Calculated properties

TaCo4Zn3 (space group I4/mmm) by r²SCAN => maximum local spin magnetic moment μ$_{spin}$ within a sphere 1.25 Bohr magnetons, min E(other magnetic orders) − min E(altermagnetic orders) -54 meV per magnetic atom
NbFe$_{2}$Ir (space group P4/mmm) by r²SCAN => interband contribution to ε$_{2}$ at 3 eV 22, interband contribution to ε$_{2}$ at 5 eV 9.6
SrCuInS3 (space group Cmcm) by r2SCAN shifted to the HSE06 gap => refractive index at 589 nm for light polarized along a 2.80, b-axis refractive index at 589 nm 2.77, refractive index along the c axis at 589 nm 2.87
Sc$_{7}$Hf (space group Fm-3m) by r²SCAN => real part of the dielectric function at 633 nm -4.8, ε″(633 nm) 13
LiLa$_{4}$NiO$_{8}$ (space group Cmmm) by r2SCAN+U => second-order elastic constant C$_{44}$ 82.5 GPa, second-order elastic constant C$_{55}$ 101 GPa, second-order elastic constant C$_{66}$ 83.1 GPa
V$_{2}$SiO$_{4}$ (space group Pnma) by r2SCAN+U => splitting between the top valence band and the next same-spin band 0.00 eV
La$_{4}$RuAg (space group F-43m) by r²SCAN => n(La 5d) per atom summed over filled states 2.2, La 5d-band center vs. E$_{F}$ (occupied states) -1.49 eV, n(La 4f) per atom summed over filled states 0.2, La 4f-band center vs. E$_{F}$ (occupied states) -1.40 eV, n(Ru 4d) per atom summed over filled states 7.3, Ru 4d-band center vs. E$_{F}$ (occupied states) -2.17 eV
La2ZnTi2O8 (space group P-4m2) by r²SCAN => n(Ti 3d) per atom summed over filled states 2.0, occupied Ti 3d band centre relative to the VBM -3.40 eV, n(O 2p) per atom summed over filled states 4.9, occupied O 2p band centre relative to the VBM -2.22 eV
CaLa$_{2}$MgCo (space group P4/mmm) by r²SCAN (remark: metallic, and in good metals electrons carry most of the heat) => K/μ 1.93, longitudinal wave velocity 3.80 km/s, shear sound velocity 2.10 km/s, average elastic wave velocity v$_{m}$ 2.34 km/s, Debye temperature (Θ$_{D}$) 224 K, minimum lattice thermal conductivity 0.46 W/m·K
C10H6N2O4 (space group P-1) by r2SCAN+rVV10 => second-order elastic constant C$_{45}$ 2.6 GPa, second-order elastic constant C$_{46}$ -1.5 GPa, second-order elastic constant C$_{56}$ 1.5 GPa
Hf3ZrCo8 (space group R3m) by r²SCAN => N(E$_{F}$) including spin-orbit coupling 0.47 per eV per atom, atomization energy per atom with SOC 5.32 eV atom⁻¹
YMg$_{5}$Sn$_{6}$ (space group C2/m) by r²SCAN => bulk resistivity times mean free path along the axis where the product is largest 38.9 ×10⁻¹⁶ Ω m²